Simulation summary

Task: estimate the DFT-LDA result for monoclinic ordered W$_{0.5}$Mo$_{0.5}$O$_{2}$ (space group P2$_{1}$/c, #14) (remark: doubtful: it includes the strain energy of another functional's geometry).
Answer: E$_{form}$ -2.3 eV/atom

Task: estimate the GGA-PBE result for rhombohedral C3 Si2 (space group R3m, #160) (external pressure of 12 GPa).
Answer: computed band gap E$_{g}$ 0.0 eV

Task: estimate the MACE-MPA-0 (machine-learned potential) result for orthorhombic Ag1 Co2 Cu3 Sn2 (space group Amm2, #38).
Answer: E$_{form}$ 0.1 eV/atom

Task: estimate the GGA-PBEsol result for triclinic Ge1 Hf1 O8 Si2 (space group P$\bar{1}$, #2) (external pressure of 12 GPa).
Answer: atomic volume 9 Å3/atom

Task: estimate the MACE-MPA-0+D3(BJ) (machine-learned potential) result for Sc3GaAlN5 (space group I4mm).
Answer: Hill shear modulus 137.1 GPa, isotropic Young's modulus in the Voigt–Reuss–Hill (VRH) scheme 338.2 GPa, elastic constant C$_{11}$ 417.9 GPa, elastic constant C$_{12}$ 79.78 GPa, elastic constant C$_{13}$ 139.1 GPa and elastic constant C$_{33}$ 351.7 GPa

Q: What does WC give for orthorhombic In1 Se1 (space group Pnma, #62) (remark: doubtful: it includes the strain energy of another functional's geometry)?
A: The E$_{form}$ is -0.4 eV/atom.
In experiments on In1 Se1 (phase not stated), the formation enthalpy is -118 kJ/mol (298.15 K).

Task: estimate the GGA-PBE result for tetragonal Co9 Nb1 Ta2 (space group P4/mmm, #123) (external pressure of 15 GPa).
Answer: relative volume change -5.316 %

Q: What does GGA-PBE give for orthorhombic As1 P1 Sn1 Zn1 (space group I2$_{1}$2$_{1}$2$_{1}$, #24) (biaxial ε$_{∥}$ = +2%, (001) plane) (remark: doubtful: the gap is so narrow that the bands may be crossed or inverted)?
A: The computed minimum direct band gap is 0.016 eV.

Task: estimate the r²SCAN result for Ga3InAs4 (space group P3m1).
Answer: atomic volume 24 Å3/atom

Q: What does GGA-PBEsol give for a sheet of O1 Sn1 (strained +1% along both in-plane axes) (remark: without LO-TO splitting)?
A: The highest-frequency Γ mode without LO–TO splitting is 514 cm-1.

Q: What does DFT-LDA give for orthorhombic ordered Hf$_{0.25}$Zr$_{0.75}$O$_{2}$ (space group C222, #21) (biaxial ε$_{∥}$ = +1.5%, (100) plane)?
A: The m$_{e}$* is 0.62 m0.

Q: What does B3LYP give for tetragonal Cu1 Na3 O3 (space group P4$_{2}$/mnm, #136) (biaxial ε$_{∥}$ = -1.5%, (110) plane)?
A: The computed minimum direct band gap is 3.062 eV.

Q: What does SevenNet-l3i5+D3(BJ) (machine-learned potential) give for tetragonal Ge1 O8 Si1 Sn2 (space group I$\bar{4}$, #82) (remark: without LO-TO splitting)?
A: The highest-frequency Γ mode without LO–TO splitting is 844 cm-1.

Q: What does DFT-LDA give for LaMn2Ge2 (space group I4/mmm) (-3% biaxial strain in the (001) plane)?
A: The atomic volume is 17 Å3/atom.

Task: estimate the GGA-PBE result for tetragonal Ca1 O2 S1 Sn1 (space group P4/mmm, #123).
Answer: bulk modulus B$_{0}$ 97 GPa

Q: What does GGA-PBEsol give for rhombohedral ordered Sn$_{0.3}$Si$_{0.7}$ (space group R3m, #160) (+3% strain applied along the [11$\bar{2}$0] axis)?
A: The mean transverse normal strain is -0.809 %.